Simulation summary

At the PBEsol level, C2 Si1 Zr1 [P3m1] (with the lattice vectors of TaSiC2) shows a theoretical bandgap of 0.44 eV. At the HSE06 level, LiCuS [P63/mmc] (+1% biaxial strain in the (0001) plane) shows a theoretical bandgap of 1.70 eV. When LiCuS (phase not stated) is measured, the optical gap is 2.5 eV (assuming forbidden direct transition, sputtered film, optical transmission and reflection). According to PBEsol, a sheet of Co1 Ni1 O4 (+1% uniaxial strain along the shortest lattice vector) has a theoretical bandgap of 0.00 eV. At the HSEsol level, Ge1 O4 Sn1 [P-42_1m] shows a theoretical bandgap of 2.72 eV. According to HSE06@PBE, β-PbF2 ((001) biaxial strain, ε = +2.4%) has a theoretical bandgap of 5.61 eV. As measured, unstrained PbF2 (CaF2 type, Fm-3m) has a band gap of 5.0 eV (approximate). According to HSE06, O1 Sn1 [Cmce] (Cmc21 symmetry before relaxation) has a theoretical bandgap of 1.90 eV. When O1 Sn1 (P4/nmm) is measured, the band gap is 0.7 eV (indirect, approximate). According to WC, ZnSb2 [Pa-3] has a theoretical bandgap of 0.00 eV. At the HSE03 level, As4 Ga3 In1 [P3m1] shows a theoretical bandgap of 0.56 eV. In experiments on In0.25Ga0.75As (alloy, F-43m), the band gap is 1.18 eV (film, strained on GaAs, optical measurement). According to PBE0@PBE, HgZnS2 [P3m1] (+1.6% biaxial strain in the (0001) plane) has a theoretical bandgap of 1.98 eV. According to PBE0, B1 PbTe has a theoretical bandgap of 1.62 eV. In experiments on it, the band gap is 0.31 eV (cubic, 298 K). According to r²SCAN+rVV10, Al1 Co1 [P2_13] ((111) biaxial strain, ε = +4.5%) has a theoretical bandgap of 0.00 eV. Measurements on unstrained Al1 Co1 (Pm-3m) find a band gap of 0 eV (metallic, no gap). At the HSE06 level, hexagonal Na3Sb [P63/mmc] (on the lattice of Na3Bi) shows a theoretical bandgap of 0.82 eV. Experimentally, Na3Sb (hexagonal, Na3As type, P63/mmc) has a band gap of 1.1 eV (n-type). According to PBEsol, P1 Sn2 [I4_1/amd] ((001) biaxial strain, ε = +1.5%) has a theoretical bandgap of 0.00 eV. According to GFN1-xTB (tight binding), Mo4 S5 Se3 [Pm] (ordered, space group Pm, 55% unlike pairs) (remark: doubtful: it relaxed to a cell whose proportions differ from the given one's by over 8%) has a theoretical bandgap of 0.93 eV. According to PBEsol, Al3 In1 Sb4 [Amm2] (with the lattice vectors of GaAl3Sb4) has a theoretical bandgap of 0.86 eV. At the PBE+D3(BJ) level, Cl6 K1 Nb1 [F-43m] (under biaxial strain of +2.4% in the (001) plane, other dimensions fixed) shows a theoretical bandgap of 2.10 eV. According to PBEsol, O4 Si1 Sn1 [P2] (under biaxial strain of +2% in the (001) plane, other dimensions fixed) has a theoretical bandgap of 2.69 eV. According to LAK, Bi1 Ge1 Sc1 Te4 [I-4m2] (+3% strain applied along the [001] axis) has a theoretical bandgap of 0.00 eV. At the PBEsol level, Re1 Se3 Te1 W1 [P3m1] shows a theoretical bandgap of 0.00 eV. According to HSE06, Mn1 Te1 [I-4m2] (P = 6 GPa) has a theoretical bandgap of 2.26 eV. Experiment gives Mn1 Te1 (NiAs type, P63/mmc) at ambient pressure a band gap of 1.3 eV (bulk crystal). According to PW91, S [Pbam] (P = 4.5 GPa) has a theoretical bandgap of 0.00 eV. Experimentally, S (native sulfur, Fddd) at ambient pressure has a band gap of 2.6 eV (approximate). At the PBEsol level, O6 Sn1 Sr2 Ti1 [C2/m] (with the lattice vectors of Sr2ZrSnO6) shows a theoretical bandgap of 2.27 eV. At the PBEsol level, a sheet of S2 Si1 shows a theoretical bandgap of 1.57 eV. According to GFN1-xTB (tight binding), C14 Ge1 Sn1 [P-42m] has a theoretical bandgap of 3.37 eV.